{"compound": "tetragonal TaRu(111)/orthorhombic OsP2(101) interface", "method": "r2SCAN+rVV10", "shortest distance across [Å]": 2.36, "interface dipole [eV]": -1.08}